{"formula": "N(Si)2 dangling-bond defect near the interfaces of Si₃N₄ with the polar faces of Al₀.₂₅Ga₀.₇₅N", "case": "4.8 Å into the amorphous Si3N4 from interface 2, the N face, (000-1), of Al0.25Ga0.75N against Si3N4, total charge 0, reaction: N-H + H′2 → N-H′ + HH′", "xc": "RPBE", "remark": "one path at one site in one model; not checked against measurements", "initial state (IS) energy with the noninteracting neutral passivated defect and H₂ gas molecule as the reference [eV]": 1.01, "final-state energy minus the summed energies of the separate neutral passivated site and gas-phase H₂ molecule [eV]": 1.01}
{"formula": "near-interface As dangling bond backed by Al, Ga and In (one each) in an Al₂O₃ on As-terminated In₀.₅Ga₀.₅As(001) stack", "case": "1.1 Å into the In0.5Ga0.5As from interface 1, the upper As-terminated (001) face of In0.5Ga0.5As against Al2O3, total charge 0, reaction: As-H + H′2 → As-H′ + HH′", "xc": "r2SCAN meta-GGA", "remark": "one path at one site in one model; an end point may not be fully relaxed; not checked against measurements", "initial state (IS) energy with the noninteracting neutral passivated defect and H₂ gas molecule as the reference [eV]": 0.52}